Crystal; Case; Functional; Remark; Thermochemical threshold energy at 0 K [eV]
dissociative electron attachment to gas-phase CH₂FCH=CH₂ forming CHFCHCH₂⁻ + H; parent molecule: 3-fluoropropene; ωB97M-V//ωB97X-D3(BJ); not checked against measurements; 3.02
gas-phase ion-pair formation e⁻ + 4-MeC6H4NH2 → C7H8N⁺ (SMILES Cc1ccc([NH])cc1) + H⁻ + e⁻; parent molecule: 4-methylaniline; PBE0-D3(BJ)//ωB97X-D3(BJ); not checked against measurements; 10.80
reaction SeF₆(g) + e⁻ → SeF₅⁺(g) + F(g) + 2e⁻; -; ωB97M-V//ωB97X-D3(BJ); not checked against measurements; 14.46
the gas-phase ion-pair formation e⁻ + SnMe4 → SnMe3⁺ + CH3⁻ + e⁻; -; CCSD(T)//ωB97X-D3(BJ); not checked against measurements; 9.32
gas-phase dissociative ionization e⁻ + Ta(NtBu)Br2 → TaBr2 + NtBu⁺ (rearranged) + 2 e⁻; -; B2GP-PLYP-D3(BJ)//ωB97X-D3(BJ); "not checked against measurements; a ground state's spin is unsure"; 12.57
gas-phase dissociative electron attachment e⁻ + MgCl(OMe) → MgCl + OCH3⁻; -; ωB97M-V//ωB97X-D3(BJ); not checked against measurements; 2.57
electron-impact ion-pair formation from gas-phase PFCl giving PCl⁺ and F⁻; -; ωB97M-V//ωB97X-D3(BJ); not checked against measurements; 10.62
electron-attachment-induced fragmentation of vapor-phase SiBr₃I into SiBr₃⁻ and neutral I; -; B2GP-PLYP-D3(BJ)//ωB97X-D3(BJ); not checked against measurements; -0.10
electron-attachment-induced fragmentation of vapor-phase NbFCl₄ into NbFCl₃⁻ and neutral Cl; -; r²SCAN-D4//ωB97X-D3(BJ); not checked against measurements; 1.18
electron-attachment-induced fragmentation of vapor-phase ZrH₂Cl₂ into ZrH₂Cl⁻ and neutral Cl; -; PBE0-D3(BJ)//ωB97X-D3(BJ); "not checked against measurements; a ground state's spin is unsure"; 4.06
gas-phase ion-pair formation e⁻ + Mo(PhEt)(CO)2 → Mo(PhEt)(CO)⁻ + CO⁺ + e⁻; PhEt: ethylbenzene; B2GP-PLYP-D3(BJ)//ωB97X-D3(BJ); not checked against measurements; 15.38
electron-impact ion-pair formation from gas-phase NbF₃Cl₂ giving NbF₂Cl₂⁺ and F⁻; -; r²SCAN-D4//ωB97X-D3(BJ); not checked against measurements; 9.65
the gas-phase dissociative ionization e⁻ + WCl5(OEt) → WCl4(OEt)⁺ + Cl + 2 e⁻; -; PBE0-D3(BJ)//ωB97X-D3(BJ); not checked against measurements; 10.21
the gas-phase dissociative ionization e⁻ + IrH2F2 → IrHF2⁺ + H + 2 e⁻; -; r²SCAN-D4//ωB97X-D3(BJ); not checked against measurements; 12.74
electron-impact polar dissociation of In(SiH₃) gas to SiH₃⁻ + In⁺; -; CCSD(T)//ωB97X-D3(BJ); not checked against measurements; 6.40
gas-phase ion-pair formation e⁻ + V(O)Me → VO⁺ + CH3⁻ + e⁻; -; PBE0-D3(BJ)//ωB97X-D3(BJ); not checked against measurements; 9.71